Calculated properties

TaRh in P4/nmm by SCAN => D(E) averaged from about 0.2 eV below to about 0.2 eV above EF 0.755 states/eV per atom, Fermi-surface average of vF 3.706 10⁵ m/s
V5Zn in Cmmm, using the V5Au cell parameters by DFT-LDA => D(E) averaged from about 0.2 eV below to about 0.2 eV above EF 1.128 states/eV per atom
In4BiSb2Se in I-42m by GGA-PBEsol => D(E) averaged from about 0.2 eV below to about 0.2 eV above EF 0.261 states/eV per atom
CaAg3Ga in I4mm by PBEsol+U => D(E) averaged from about 0.2 eV below to about 0.2 eV above EF 0.426 states/eV per atom